Calculated properties

With r2SCAN+rVV10, we obtain for wurtzite AlN with Zn on 16.7% of the cation sites and Zr on 16.7% of the cation sites ((0001) film at 0% biaxial strain, one quasi-random Al32Zn8Zr8N48 cell) a calculated density of 4.245 g/cm^3, an effective polar phonon frequency (⊥ c) of 582 cm^-1 and an effective polar optical phonon frequency parallel to the c axis of 468 cm^-1.